Simulation summary

- Cs2BaCd2Te4 (space group No. 12), (010)-oriented surface, 4.7 Å thick layer: DFT (PBEsol) valence band maximum below the vacuum level 4.29 eV